Calculated properties

Calculations on tetragonal SrZn2Ga2 (space group No. 139) with r²SCAN yield a calculated E_g of 0.00 eV.
Calculations on cubic Cd3Sb2Se6 (space group No. 217) with r2SCAN+rVV10 yield a calculated E_g of 2.43 eV.